Cd5SSe4 (R3m); PBEsol; CBM effective mass: 0.06 mₑ